Cs3AuI2 (Immm) | DFT-HSE06 | calculated Eg 3.79 eV
In2AlP2Bi (P-3m1) | MS0 | calculated Eg 0.00 eV
Ti3S3Se2Te (R3), at the lattice parameters of Hf3S3Se2Te | rVV10 (remark: doubtful: the gap is so narrow that the bands may be crossed or inverted) | calculated Eg 0.14 eV
B4PAsSb2 (R3m) | DFT-HSE06 | calculated Eg 1.09 eV